At the harmonic transition-state theory on optB88-vdW//rev-vdW-DF2 level, *SiCl3CH3 → *SiCl2CH3 + *Cl over Ru(0001) (remark: the same calculation in rev-vdW-DF2 missed its lab check on barriers) shows a base-10 logarithm of the forward reaction rate constant in s⁻¹ at 200 °C of 7.8, a base-10 logarithm of the forward reaction rate constant in s⁻¹ at 300 °C of 8.7, a base-10 logarithm of the forward reaction rate constant in s⁻¹ at 400 °C of 9.2, a base-10 logarithm of the per-site reverse rate constant in s⁻¹ at 300 °C and unit coverages of -8.9 and a log10 of the reactive sticking probability at 300 °C of -1.7.
At the harmonic transition-state theory on optB88-vdW//rev-vdW-DF2 level, MoOCl4* dissociation to MoCl4* + O* on O/Mo(110) with an initial coverage of 10.7 O atoms/nm² (in-plane cell area 1.12 nm²) (remark: the same calculation in rev-vdW-DF2 missed its lab check on clean surfaces' barriers; the layer rearranges into a higher form than its reference, and a lower one may exist; a pose with a barely broken bond is lower; an adsorbed state may be short-lived; it may split as it lands; the layer has a lower arrangement that the search missed; the barrier may be far too high, as the path may not begin at the reactant's lowest pose; may be too fast, as any rise to the separated fragments isn't counted) shows a base-10 logarithm of the forward reaction rate constant in s⁻¹ at 200 °C of 2.1, a base-10 logarithm of the forward reaction rate constant in s⁻¹ at 300 °C of 3.9 and a base-10 logarithm of the forward reaction rate constant in s⁻¹ at 400 °C of 5.1.